{"formula": "Ti4N (titanium nitride)", "sg": "Pm-3m, no. 221", "case": "on the lattice of Zr4N", "xc": "TM", "electronic DOS in a window of about ±0.2 eV centered on the Fermi energy [states/eV per atom]": 1.290, "near-E_F spin polarization [%]": -16.84, "largest local spin magnetic moment μ_spin [μB]": 0.353}
{"formula": "Ti-Pt-Zn compound TiPtZn", "sg": "P-3m1, no. 164", "xc": "TM", "electronic DOS in a window of about ±0.2 eV centered on the Fermi energy [states/eV per atom]": 0.357}
{"formula": "LaCu2Ge2 (lanthanum copper germanide)", "sg": "I4/mmm, no. 139", "xc": "WC", "electronic DOS in a window of about ±0.2 eV centered on the Fermi energy [states/eV per atom]": 0.284}
{"formula": "In3NAsSb", "sg": "P3m1, no. 156", "case": "-0.5% uniaxial strain along [1-100]", "xc": "hybrid DFT (HSE06)", "electronic DOS in a window of about ±0.2 eV centered on the Fermi energy [states/eV per atom]": 0.136}
{"formula": "Mg-Y-Pd-Cu compound MgYPdCu", "sg": "F-43m, no. 216", "xc": "hybrid DFT (HSE06)", "electronic DOS in a window of about ±0.2 eV centered on the Fermi energy [states/eV per atom]": 0.527, "mean Fermi velocity ⟨v_F⟩ [10⁵ m/s]": 7.302}
{"formula": "Mo2ZrS3Te3", "sg": "P3m1, no. 156", "case": "on the lattice of Hf2ZrS3Te3", "xc": "DFT-LDA", "electronic DOS in a window of about ±0.2 eV centered on the Fermi energy [states/eV per atom]": 0.803, "largest local spin magnetic moment μ_spin [μB]": 0.000, "near-E_F spin polarization [%]": 36.57}
{"formula": "Ge2STe3", "sg": "Cm", "xc": "PBEsol+D3", "electronic DOS in a window of about ±0.2 eV centered on the Fermi energy [states/eV per atom]": 0.169}
{"formula": "Lu-Ru-Sn compound LuRuSn", "sg": "P4/nmm, no. 129", "xc": "DFT (PBEsol)", "electronic DOS in a window of about ±0.2 eV centered on the Fermi energy [states/eV per atom]": 0.627, "G_H [GPa]": 32.91, "aggregate Young's modulus Y (VRH) [GPa]": 88.70, "elastic stiffness c11 [GPa]": 175.9, "elastic stiffness c12 [GPa]": 68.92, "elastic stiffness c13 [GPa]": 51.81}
{"formula": "CaRu2GeAs", "sg": "I4mm, no. 107", "case": "+1% biaxial strain in the (100) plane, other dimensions held", "xc": "hybrid DFT (HSE06)", "electronic DOS in a window of about ±0.2 eV centered on the Fermi energy [states/eV per atom]": 0.381, "E(ε) − E(0) [meV per atom]": 2.885, "mean in-plane normal stress in the tension-positive convention [GPa]": 2.555}
{"formula": "NbO", "sg": "Pm-3m", "case": "+0.5% uniaxial strain along [111]", "xc": "hybrid DFT (HSE06)", "electronic DOS in a window of about ±0.2 eV centered on the Fermi energy [states/eV per atom]": 0.232, "E(ε) − E(0) [meV per atom]": 0.332, "uniaxial tensile stress (negative in compression) [GPa]": 1.782}
{"formula": "ZnTaN2 (zinc tantalum nitride)", "sg": "I4_1/amd, no. 141", "xc": "TM", "electronic DOS in a window of about ±0.2 eV centered on the Fermi energy [states/eV per atom]": 0.225}
{"formula": "Y2PdAg", "sg": "P4/mmm", "case": "+2% biaxial strain in the (110) plane", "xc": "optPBE-vdW", "electronic DOS in a window of about ±0.2 eV centered on the Fermi energy [states/eV per atom]": 0.797, "mean in-plane normal stress in the tension-positive convention [GPa]": 2.050}
{"formula": "Ta4Nb4MnFe", "sg": "Cmmm", "case": "+0.8% uniaxial strain along [010]", "xc": "hybrid DFT (HSE06)", "electronic DOS in a window of about ±0.2 eV centered on the Fermi energy [states/eV per atom]": 0.548, "uniaxial tensile stress (negative in compression) [GPa]": 1.848}
{"formula": "Ti-Mo-Co compound Ti5MoCo4", "sg": "P4/mmm, no. 123", "case": "-1.5% biaxial strain in the (110) plane", "xc": "DFT-LDA", "electronic DOS in a window of about ±0.2 eV centered on the Fermi energy [states/eV per atom]": 0.987}
{"formula": "Pt-Au compound PtAu5", "sg": "Cmmm, no. 65", "case": "-2.4% biaxial strain in the (100) plane", "xc": "r2SCAN+SOC", "electronic DOS in a window of about ±0.2 eV centered on the Fermi energy [states/eV per atom]": 0.281, "E(ε) − E(0) [meV per atom]": 9.198, "mean in-plane normal stress in the tension-positive convention [GPa]": -4.070}
{"formula": "Mo2CrMn3", "sg": "R-3m", "case": "+1% biaxial strain in the (0001) plane, other dimensions held", "xc": "DFT (r2SCAN)", "electronic DOS in a window of about ±0.2 eV centered on the Fermi energy [states/eV per atom]": 1.383, "E(ε) − E(0) [meV per atom]": 5.010, "mean in-plane normal stress in the tension-positive convention [GPa]": 6.247}
{"formula": "Li6Ag2B (lithium silver boride)", "sg": "Fm-3m, no. 225", "case": "on the lattice of Pd6Ag2B", "xc": "SCAN", "electronic DOS in a window of about ±0.2 eV centered on the Fermi energy [states/eV per atom]": 0.382}
{"formula": "V-W compound V3W5", "sg": "Im-3m, no. 229", "xc": "hybrid DFT (HSE06)", "electronic DOS in a window of about ±0.2 eV centered on the Fermi energy [states/eV per atom]": 0.377}
{"formula": "Pt-Ni-Cu-Al compound PtNiCuAl3", "sg": "P3m1, no. 156", "case": "+2.4% uniaxial strain along [1-100], other dimensions held", "xc": "r2SCAN+rVV10", "electronic DOS in a window of about ±0.2 eV centered on the Fermi energy [states/eV per atom]": 0.239, "uniaxial tensile stress (negative in compression) [GPa]": 6.305}
{"formula": "ScMoSnN (scandium molybdenum tin nitride)", "sg": "P-3m1, no. 164", "xc": "r2SCAN-L", "electronic DOS in a window of about ±0.2 eV centered on the Fermi energy [states/eV per atom]": 0.573}
{"formula": "BaLaZn2Si2 (barium lanthanum zinc silicide)", "sg": "P-3m1, no. 164", "xc": "hybrid DFT (HSE06)", "electronic DOS in a window of about ±0.2 eV centered on the Fermi energy [states/eV per atom]": 0.461, "G_H [GPa]": 45.75, "aggregate Young's modulus Y (VRH) [GPa]": 109.6, "elastic stiffness c11 [GPa]": 140.4, "elastic stiffness c12 [GPa]": 26.21, "elastic stiffness c13 [GPa]": 29.25}
{"formula": "Sn2CSi5", "sg": "P-42m, no. 111", "xc": "DFT (PBEsol)", "electronic DOS in a window of about ±0.2 eV centered on the Fermi energy [states/eV per atom]": 0.328}
{"formula": "Hf4AsGaN2", "sg": "P-6m2, no. 187", "xc": "HISS+SOC", "electronic DOS in a window of about ±0.2 eV centered on the Fermi energy [states/eV per atom]": 0.280}
{"formula": "Ir-In compound IrIn6", "sg": "P4/mmm, no. 123", "case": "-3% biaxial strain in the (001) plane, other dimensions held", "xc": "DFT (PBEsol)", "electronic DOS in a window of about ±0.2 eV centered on the Fermi energy [states/eV per atom]": 0.476, "mean in-plane normal stress in the tension-positive convention [GPa]": -4.980}
{"formula": "Nb2C", "sg": "P-3m1", "case": "+0.8% biaxial strain in the (10-10) plane", "xc": "LAK", "electronic DOS in a window of about ±0.2 eV centered on the Fermi energy [states/eV per atom]": 0.286, "mean Fermi velocity ⟨v_F⟩ [10⁵ m/s]": 3.723, "E(ε) − E(0) [meV per atom]": 2.065, "mean in-plane normal stress in the tension-positive convention [GPa]": 3.158}
{"formula": "MoSi2-type Au2Al", "sg": "I4/mmm", "case": "+0.5% biaxial strain in the (001) plane", "xc": "DFT-LDA", "electronic DOS in a window of about ±0.2 eV centered on the Fermi energy [states/eV per atom]": 0.233, "mean Fermi velocity ⟨v_F⟩ [10⁵ m/s]": 11.76, "E(ε) − E(0) [meV per atom]": 0.433, "mean in-plane normal stress in the tension-positive convention [GPa]": 0.819}
{"formula": "Mg-Sc-Ag compound Mg2ScAg", "sg": "F-43m, no. 216", "xc": "DFT (r2SCAN)", "electronic DOS in a window of about ±0.2 eV centered on the Fermi energy [states/eV per atom]": 0.550, "mean Fermi velocity ⟨v_F⟩ [10⁵ m/s]": 4.377, "direction-averaged Drude plasma frequency [eV]": 3.903, "orientation-averaged ρλ product [10⁻¹⁶ Ω m²]": 16.56}
{"formula": "W-Nb compound W2Nb", "sg": "Cmcm, no. 63", "case": "-1.2% biaxial strain in the (100) plane", "xc": "rMS-RPBEl", "electronic DOS in a window of about ±0.2 eV centered on the Fermi energy [states/eV per atom]": 0.403}
{"formula": "RhIr2", "sg": "I4/mmm", "xc": "DFT-LDA", "electronic DOS in a window of about ±0.2 eV centered on the Fermi energy [states/eV per atom]": 0.985, "mean Fermi velocity ⟨v_F⟩ [10⁵ m/s]": 6.257, "direction-averaged Drude plasma frequency [eV]": 9.626, "intraband plasma energy for polarisation parallel to the basal plane [eV]": 9.876, "unscreened plasma frequency along c [eV]": 9.106, "orientation-averaged ρλ product [10⁻¹⁶ Ω m²]": 4.019}
{"formula": "NiSi (nickel silicide)", "sg": "Pmmn, no. 59", "xc": "DFT (PBEsol)", "electronic DOS in a window of about ±0.2 eV centered on the Fermi energy [states/eV per atom]": 0.276, "mean Fermi velocity ⟨v_F⟩ [10⁵ m/s]": 5.794}
{"formula": "La2GaSe", "sg": "R-3m", "xc": "DFT (PBEsol)", "electronic DOS in a window of about ±0.2 eV centered on the Fermi energy [states/eV per atom]": 0.598, "G_H [GPa]": 27.58, "aggregate Young's modulus Y (VRH) [GPa]": 72.01, "elastic stiffness c11 [GPa]": 95.51, "elastic stiffness c12 [GPa]": 32.22, "elastic stiffness c13 [GPa]": 53.01}
{"formula": "Zr-Hf-Ga compound Zr2HfGa5", "sg": "I4mm, no. 107", "xc": "DFT (r2SCAN)", "electronic DOS in a window of about ±0.2 eV centered on the Fermi energy [states/eV per atom]": 0.433}